Calculated properties

| Crystal | Symmetry | Theory | Remark | E_mix (ref. CaMoO₄ and ZnMoO₄, both I41/a) [meV/atom] |
|---|---|---|---|---|
| CaZnMo2O8 | I-4 | r2SCAN | doubtful: the cell and its end members may not have kept one structure | 33.18 |